Q: What does detailed balance with unit sticking on optB88-vdW//rev-vdW-DF2 give for HN(CH$_{3}$)$_{2}$ on the (001) face of Al/Cu-terminated η2-CuAl in the b < c < a setting (remark: the same calculation in rev-vdW-DF2 missed its lab check on binding energies)?
A: The log10(k$_{d}$/s⁻¹) for desorption at 200 °C is 2.5, the log10(k$_{d}$/s⁻¹) for desorption at 300 °C is 4.9 and the log10(k$_{d}$/s⁻¹) for desorption at 400 °C is 6.6.

Task: estimate the detailed balance with unit sticking on RPBE//rev-vdW-DF2 result for NiCl$_{2}$ adsorbed on the Al-terminated NiAl(100) surface (remark: the same calculation in rev-vdW-DF2 missed its lab check on binding energies).
Answer: log10(k$_{d}$/s⁻¹) for desorption at 200 °C -29.5, log10(k$_{d}$/s⁻¹) for desorption at 300 °C -21.4 and log10(k$_{d}$/s⁻¹) for desorption at 400 °C -15.7

Q: What does detailed balance with unit sticking on rev-vdW-DF2 give for atomic I adsorbed on Al-terminated D023-ZrAl3(110) (remark: this method missed its lab check on binding energies)?
A: The log10(k$_{d}$/s⁻¹) for desorption at 200 °C is -18.7, the log10(k$_{d}$/s⁻¹) for desorption at 300 °C is -13.0 and the log10(k$_{d}$/s⁻¹) for desorption at 400 °C is -9.0.